Computed values

We ran r2SCAN-D4//ωB97X-D3(BJ) on Br atom loss from gaseous BrCN to form CN (parent molecule: cyanogen bromide) (remark: not checked against measurements) and found that its bond strength (BDE, 0 K) is 3.83 eV.
We ran r2SCAN-D4//ωB97X-D3(BJ) on the gas-phase dissociation TiCl(OEt) → Ti(OEt) + Cl (remark: not checked against measurements; a ground state's spin is unsure) and found that its bond strength (BDE, 0 K) is 5.30 eV.
We ran ωB97M-V//ωB97X-D3(BJ) on the gas-phase dissociation Ag(dmae) → Ag + dmae (dmae: 2-dimethylaminoethoxo) (remark: not checked against measurements) and found that its bond strength (BDE, 0 K) is 2.28 eV.
We ran PBE0-D3(BJ)//ωB97X-D3(BJ) on the gas-phase dissociation H2S → SH + H (remark: not checked against measurements) and found that its bond strength (BDE, 0 K) is 3.75 eV.
When the gas-phase dissociation MoCl2(NCMe)2 → MoCl2(NCMe) + MeCN (NCMe: acetonitrile) is calculated with ωB97M-V//ωB97X-D3(BJ) (remark: not checked against measurements), the bond strength (BDE, 0 K) is 0.78 eV.
When the gas-phase dissociation GeMe3Br → GeMe2Br + CH3 is calculated with PBE0-D3(BJ)//ωB97X-D3(BJ) (remark: not checked against measurements), the bond strength (BDE, 0 K) is 3.28 eV.
We ran CCSD(T)//ωB97X-D3(BJ) on the gas-phase dissociation GeH(NMe2) → Ge(NMe2) + H (remark: not checked against measurements) and found that its bond strength (BDE, 0 K) is 2.97 eV.
We ran B2GP-PLYP-D3(BJ)//ωB97X-D3(BJ) on Cl atom loss from gaseous CHCl3 to form CHCl2 (remark: not checked against measurements) and found that its bond strength (BDE, 0 K) is 3.05 eV.
We ran PBE0-D3(BJ)//ωB97X-D3(BJ) on F atom loss from gaseous HfF2 to form HfF (remark: not checked against measurements; the spin-orbit correction may lower a closed shell slightly too much) and found that its bond strength (BDE, 0 K) is 6.58 eV.
When H atom loss from gaseous PO2H to form PO2 is calculated with r2SCAN-D4//ωB97X-D3(BJ) (remark: not checked against measurements), the bond strength (BDE, 0 K) is 3.25 eV.
We ran CCSD(T)//ωB97X-D3(BJ) on O atom loss from gaseous HCO to form CH (remark: not checked against measurements) and found that its bond strength (BDE, 0 K) is 8.17 eV.
We ran ωB97M-V//ωB97X-D3(BJ) on the gas-phase dissociation Ru(allyl)I(CO)2 → RuI(CO)2 + allyl (remark: not checked against measurements) and found that its bond strength (BDE, 0 K) is 2.46 eV.
We ran B2GP-PLYP-D3(BJ)//ωB97X-D3(BJ) on the reaction Zr(SH)(g) → Zr(g) + SH(g) (remark: not checked against measurements; a ground state's spin is unsure; an atom's spin-orbit lowering may be too small; the neutral has a lower form) and found that its bond strength (BDE, 0 K) is 3.46 eV.
We ran PBE0-D3(BJ)//ωB97X-D3(BJ) on the gas-phase dissociation Ta(NEt2)3 → Ta(NEt2)2 + NEt2 (remark: not checked against measurements) and found that its bond strength (BDE, 0 K) is 3.52 eV.
We ran ωB97M-V//ωB97X-D3(BJ) on the reaction MoH(CO)5(g) → MoH(CO)4(g) + CO(g) (remark: not checked against measurements) and found that its bond strength (BDE, 0 K) is 1.44 eV.
We ran CCSD(T)//ωB97X-D3(BJ) on I atom loss from gaseous CdI2 to form CdI (remark: not checked against measurements) and found that its bond strength (BDE, 0 K) is 2.83 eV.
We ran r2SCAN-D4//ωB97X-D3(BJ) on the gas-phase dissociation InMe3(PH3) → InMe2(PH3) + CH3 (remark: not checked against measurements) and found that its bond strength (BDE, 0 K) is 2.46 eV.
When the gas-phase dissociation AsH2(CF3) → AsH(CF3) + H is calculated with B2GP-PLYP-D3(BJ)//ωB97X-D3(BJ) (remark: not checked against measurements), the bond strength (BDE, 0 K) is 3.05 eV.
We ran ωB97M-V//ωB97X-D3(BJ) on the dissociation of gaseous CaH into Ca and H atoms (remark: not checked against measurements) and found that its bond strength (BDE, 0 K) is 1.67 eV.
We ran B2GP-PLYP-D3(BJ)//ωB97X-D3(BJ) on the gas-phase dissociation GaH2(NEt2) → GaH2 + NEt2 (remark: not checked against measurements) and found that its bond strength (BDE, 0 K) is 3.49 eV.
We ran B2GP-PLYP-D3(BJ)//ωB97X-D3(BJ) on the gas-phase dissociation Ge(OH)(dmap) → Ge(OH) + dmap (dmap: 1-dimethylamino-2-propoxo) (remark: not checked against measurements) and found that its bond strength (BDE, 0 K) is 4.66 eV.
We ran ωB97M-V//ωB97X-D3(BJ) on Br atom loss from gaseous SnFBr2 to form SnFBr (remark: not checked against measurements) and found that its bond strength (BDE, 0 K) is 1.21 eV.
We ran PBE0-D3(BJ)//ωB97X-D3(BJ) on the gas-phase dissociation EtCHO → CH2CHO + CH3 (parent molecule: propanal) (remark: not checked against measurements) and found that its bond strength (BDE, 0 K) is 3.43 eV.
We ran r2SCAN-D4//ωB97X-D3(BJ) on the gas-phase dissociation (CH2SiH3)2 → SiH3CH2CH2SiH2 + H (parent molecule: 1,4-disilabutane) (remark: not checked against measurements) and found that its bond strength (BDE, 0 K) is 3.72 eV.